DFT results

BEEF-vdW gives the (100) surface of Au3Ag2In2 [C2/m] (17.7 Å film) a density of states within about 0.2 eV of the Fermi level of 0.320 states/eV per atom.

DFT (r2SCAN) gives the (110) surface of VCrRuGa [F-43m] (6.3 Å film) (remark: doubtful) a density of states within about 0.2 eV of the Fermi level of 0.656 states/eV per atom, a spin polarisation near the Fermi level of 3.32 % and a largest spin moment on one atom of 3.537 μB.

DFT (r2SCAN) predicts that the (0001) MgPd4Sn2 surface [R-3m, #166] (t_film = 21.7 Å) has a density of states within about 0.2 eV of the Fermi level of 0.429 states/eV per atom.

DFT-PBEsol gives the (11-20) Ba6Pd2Zn surface [P-31m, #162] (t_film = 11.8 Å) a density of states within about 0.2 eV of the Fermi level of 0.758 states/eV per atom.

DFT (r2SCAN) predicts that the (110) Heusler DyAg2In surface (t_film = 4.9 Å) (remark: doubtful) has a density of states within about 0.2 eV of the Fermi level of 0.922 states/eV per atom.

rVV10 gives InSnSe3 [P-31m, #162] a density of states within about 0.2 eV of the Fermi level of 0.088 states/eV per atom, a shear modulus (Hill average) of 10.25 GPa, a Young's modulus (Hill average) of 27.60 GPa, an elastic constant C11 of 76.29 GPa, an elastic constant C12 of 28.94 GPa and an elastic constant C13 of 13.09 GPa.

DFT (r2SCAN) gives a (001) film of HfNb6Mo2 (about 9 Å thick (on the ordered crystal's own axes)) a density of states within about 0.2 eV of the Fermi level of 0.934 states/eV per atom.

optB88-vdW predicts that MgVRu2 [P4/mmm, #123] has a density of states within about 0.2 eV of the Fermi level of 0.650 states/eV per atom and a mean Fermi velocity of 3.946 10⁵ m/s.

DFT-PBEsol predicts that the (010) Sc7Rh2Se2 surface [Imm2, #44] (t_film = 7.0 Å) has a density of states within about 0.2 eV of the Fermi level of 1.208 states/eV per atom.

DFT-PBEsol predicts that the (110) V3SiC surface [Cmcm, #63] (t_film = 5.8 Å) has a density of states within about 0.2 eV of the Fermi level of 0.942 states/eV per atom.

DFT-PBEsol predicts that the (100) surface of Ti2Si [I4/mcm] (9.1 Å film) has a density of states within about 0.2 eV of the Fermi level of 0.888 states/eV per atom.

MVS predicts that the (001) Ca4Mg surface [P-421c, #114] (t_film = 15.4 Å) (remark: doubtful) has a density of states within about 0.2 eV of the Fermi level of 0.863 states/eV per atom.